Calculated properties

The reaction Si-O + HBr → Si-Br + H-O of one molecule with one Si-O bond in amorphous SiO2 (at one 1.64 Å bond picked for a low transition state, with the attacked Si bonded to 4 O, and the leaving O to 2 Si at an angle of 128° to the bond, at the transition state) was studied in r2SCAN+rVV10 (remark: a learned potential made the glass), where its distance of the departing oxygen atom from the attacked silicon atom equals 1.86 angstrom, its distance of the molecule's bromine atom from the attacked silicon atom equals 2.66 angstrom, its interatomic distance between the reacting molecule's Br and the migrating H equals 1.98 angstrom and its distance between the leaving-group oxygen and the transferring hydrogen equals 1.02 angstrom.

The reaction Si-O + H2 → Si-H + H-O of one molecule with one Si-O bond in porous organosilicate glass (SiCOH) with two methyl groups to three Si (modelled as Si27C18O45H54) (at one 1.64 Å bond picked for a low transition state and for a low product, with the attacked Si bonded to 3 O and 1 C, and the leaving O to 2 Si at an angle of 128° to the bond, in the product) was studied in r2SCAN+rVV10 (remark: the glass is a bond-switching model), where its distance of the departing oxygen atom from the attacked silicon atom equals 3.16 angstrom, its distance of the molecule's attacking hydrogen atom from the attacked silicon atom equals 1.48 angstrom, its distance of the transferred hydrogen from the incoming molecule's attacking hydrogen equals 3.00 angstrom and its distance between the leaving-group oxygen and the transferring hydrogen equals 0.97 angstrom.